First-principles data

We ran DFT (r2SCAN) on a (100)-oriented TaW$_6$ surface (I4/mmm) (film 7.9 angstroms in thickness) and found that its density of states within about 0.2 eV of the Fermi level is 0.923 states/eV per atom.